DFT results

ZnAs2Cl2 [No. 166] / rev-vdW-DF2 / mean atomic volume 23.9 Å3/atom
GaMo2O6 [Pc] / r2SCAN+U / theoretical density 6.05 g/cm3 / E_hull (compound itself excluded from the hull) 19 meV atom⁻¹
Li3LaSb2 [No. 164] / Meep, on r2SCAN with the gap of HSE06 / extinction ratio of the wire-grid polariser at a wavelength of 365 nm 26.4 dB / WGP transmittance at 365 nm 66 %
Bi3Sb6Te [R3m] / r2SCAN+rVV10 / theoretical density 7.72 g/cm3 / E_hull (compound itself excluded from the hull) 93 meV atom⁻¹ / cohesive energy of the solid 2.65 eV atom⁻¹ / N(E_F) 0.52 per eV per atom
Sr3C6F5 [P-6m2], (0001) surface / DFT-r2SCAN / surface energy per unit area 0.46 J/m²
(041) Ta5W2Mo2B2 surface [No. 65] / DFT-r2SCAN / surface energy per unit area 3.66 J/m²
Ba3ZnAl2Si3 [No. 189] / r2SCAN+rVV10 / largest local moment 0.04 μ_B / μ_0M_s 0.02 T / abs(P(E_F)) 22 %
NaIn5Te8 [No. 119], temperature: 600, bands: hse06, carriers: holes, doping: 19 / r2SCAN's bands fitted to HSE06's (with spin-orbit coupling) / E_CBM − E_VBM of the bands used (HSE06+SOC) 0.67 eV
Sc3HfTiN5 [R3m] / r2SCAN, for the best-conducting or the mean polarisation / lowest plasmon energy (best-conducting or mean polarization) 2.05 eV
LiCa4GaAs4 [No. 4] / DFT-HSE06 / total magnetic moment per atom 0.00 μ_B/atom
FeTi2SbO8 [C2/m] / r2SCAN+U / G 113 GPa / tensile modulus 289 GPa
Ca4FeV3O12 [No. 2] / r2SCAN+U / mean atomic volume 10.8 Å3/atom
(301) AuHgCd2 surface [No. 139] / DFT-r2SCAN / surface energy per unit area 0.48 J/m²
tetragonal scheelite BiVO4 / DFT-HSE06 / calculated E_g 3.26 eV
Be2GaGeON3 [Pmn21], temperature: 300, grain: 20 / Boltzmann equation in PET-MAD, on a structure that the potential relaxed and DFT didn't / Tr(κ_L)/3 at 300 K (BTE, ML interatomic potential) 6.17 W/(m K) / κ_L along the highest-κ_L direction (BTE, MLIP, 300 K) 10.09 W/(m K) / MLIP-BTE phonon thermal conductivity at 300 K, minimised over all directions 3.76 W/(m K) / max-to-min anisotropy ratio of the phonon thermal conductivity at 300 K from BTE calculations with a machine-learned force field 2.69 / orientation-averaged phonon thermal conductivity at 300 K excluding phonon-isotope scattering (BTE with MLIP force constants) 6.25 W/(m K) / average phonon linewidth-to-frequency ratio at 300 K from the Boltzmann transport equation with a machine-learned interatomic potential 4.40 %
Ta6Mo2FeBe3 [No. 164] / DFT-r2SCAN / bulk modulus B 199 GPa
NaLiC12 [No. 191] / DFT-r2SCAN / total magnetic moment per atom 0.00 μ_B/atom
Y2O2S [P63/mmc], temperature: 300 / Boltzmann equation in PET-MAD, on a structure that the potential relaxed and DFT didn't / off-diagonal fraction κ_OD/κ_L at 300 K (phonon Boltzmann transport, MLFF) 1.28 % / τ_4ph⁻¹/τ_tot⁻¹ for heat-carrying phonons at T = 300 K (machine-learned potential, Boltzmann equation) 3.0 % / MFP below which phonons contribute 50% of κ_lat at 300 K (ML potential, BTE) 31.5 nm / lattice contribution to the a-axis thermal conductivity at 300 K (MLFF + BTE) 14.62 W/(m K) / MLIP-BTE κ_l ∥ b at 300 K 14.62 W/(m K) / phonon thermal conductivity along the c axis at 300 K from the BTE with an ML potential 9.29 W/(m K)
Li2LuCu2Te4 [No. 164] / r2SCAN+D4, with independent particles / imaginary part of the film's refractive index at 248 nm 2.02 / thin-film refractive index (n) at λ = 248 nm 2.84
Sc4Tc3In [No. 51] / DFT-r2SCAN / theoretical density 6.63 g/cm3 / E_hull (compound itself excluded from the hull) 136 meV atom⁻¹ / cohesive energy of the solid 4.89 eV atom⁻¹ / N(E_F) 0.99 per eV per atom
Li2Ir [P6/mmm] / r2SCAN+rVV10 / total magnetic moment per atom 0.00 μ_B/atom
K3Cu5Se5 [No. 63] / r2SCAN+rVV10, for the best-conducting or the mean polarisation / photon energy at which the imaginary part of the interband dielectric function reaches 1 (highest-conductivity polarization or polarization average) 0.34 eV / lowest plasmon energy (best-conducting or mean polarization) 1.93 eV
SnP [No. 63] / DFT-r2SCAN / signed spin polarisation of the current (majority +, minority −) 0.00 % / minimum plasma energy ħω_p over all directions 1.67 eV / ω_p (maximum over directions) 8.67 eV / bulk resistivity times mean free path, ρ_0λ 12.3 10⁻¹⁶ Ω m² / ρ × λ (best axis) 8.5 10⁻¹⁶ Ω m² / product of bulk resistivity and mean free path along the least favourable axis 99.6 10⁻¹⁶ Ω m²
Al3BC [No. 194] / DFT-HSE06 / calculated smallest valence-to-conduction band separation at the same k-point 2.34 eV